DFT results

Crystal  Space group  Theory  Intrinsic resistivity at 300 K [micro-ohm cm]
rhombohedral In₃SiO₆  R-3, no. 148  r2SCAN  74
orthorhombic Hf₄SiC₂  Cmcm, no. 63  r2SCAN  34
BaAg3Al5  Cmcm  r2SCAN  34
HoPt  Cmcm  PBEsol  13
hexagonal Zr₂Ge  P-62m, no. 189  r2SCAN  44
Sc3Hf3N5  C2/m  r2SCAN  23
hexagonal Sn₃Cd₆Ba₂  P-62m, no. 189  r2SCAN  112
monoclinic ZrSc₄N₄  C2/m, no. 12  r2SCAN  19
Li2PdH2  I4/mmm  PBEsol  11
cubic TaZr₃C₄  Pm-3m, no. 221  r2SCAN  20
Hf4ZrC4  C2/m  r2SCAN  19
rhombohedral ThLaN₂  R-3m, no. 166  r2SCAN  24
hexagonal Al₃PtY₃Ge₂  P-62m, no. 189  r2SCAN  77
monoclinic Sc₅GeSe₅  C2/m, no. 12  PBEsol  27
Sc5Zr3N8  R-3m  r2SCAN  12
monoclinic Ir₂Sc₆O  P2₁/c, no. 14  r2SCAN  226
tetragonal Ni₂MgNd₂  P4/mbm, no. 127  r2SCAN  54
BaPd2In  Pmmn  PBEsol  14
Pr2PdAs2  P63/mmc  r2SCAN  97
trigonal In₂Pt₂Sc  P-3m1, no. 164  r2SCAN  9
orthorhombic Ga₃Cu₂Er₃  Cmcm, no. 63  r2SCAN  48
Y2RuGa4Ge2  I4/mmm  r2SCAN  44
tetragonal In₃MgSr  I-4m2, no. 119  PBEsol  21
tetragonal TaZrN  P4/nmm, no. 129  r2SCAN  21
rhombohedral Zn₃RuSc₂  R-3m, no. 166  r2SCAN  25
orthorhombic AgSc₃S  Pnma, no. 62  r2SCAN  96
orthorhombic YTe₃  Cmcm, no. 63  PBEsol  17
rhombohedral ordered Hf₀.₅Zr₀.₅N  R-3m, no. 166  r2SCAN  19
Ag6ZnSn  Amm2  r2SCAN  9
La5As4S  I4/m  PBEsol  28
B2 IrSc  Pm-3m, no. 221  r2SCAN  3
monoclinic Sc₃Se₂S₂  C2/m, no. 12  PBEsol  29